First-principles data

## Ba4GaTaO8 (C2/m, monoclinic), +3.6% strain along [100], no Poisson relaxation
DFT-PBE results
remark: doubtful
electron effective mass: 1.50 electron masses

## InAl2As2Sb (Imm2, orthorhombic)
DFT (LDA) results
remark: doubtful
electron effective mass: 0.07 electron masses

## cadmium iodide (CdI2) (P42/nmc, tetragonal)
LDA (VWN) results
electron effective mass: 0.22 electron masses

## AlB3N3P (Pmm2, orthorhombic)
r2SCAN+D3(BJ) results
remark: doubtful
electron effective mass: 0.56 electron masses

## 2H-copper gallium oxide (P63/mmc, hexagonal), (0001) plane strained biaxially by -1.5%
DFT-PBE results
electron effective mass: 0.44 electron masses

## Hf3ZrS8 (P2/m, monoclinic), keeping the Hf3TiS8 lattice
DFT-PBE results
remark: doubtful
electron effective mass: 0.49 electron masses

## MgCdZn4O6 (P2/m, monoclinic), (001) plane strained biaxially by -0.8%
DFT-r2SCAN results
electron effective mass: 0.22 electron masses

## Mg3ZnTe4 (P-43m, cubic), (111) plane strained biaxially by -2%
DFT-PBE results
electron effective mass: 0.16 electron masses